First-principles data

Task: estimate the r2SCAN+rVV10 result for the CaAl12Si4O27 (11-22) surface (space group P-3, trigonal).
Answer: CBM depth below vacuum (semi-local functional) 1.69 eV and ionization potential (semilocal DFT) 8.14 eV